DFT results

| crystal | system | theory | chlorine adsorption energy predicted by a machine-learning interatomic potential on a structure optimised by the potential rather than by DFT [eV] |
|---|---|---|---|
| spinel magnesium ferrite | (100) face | learned potential, on a structure that it relaxed and DFT didn't | -0.02 |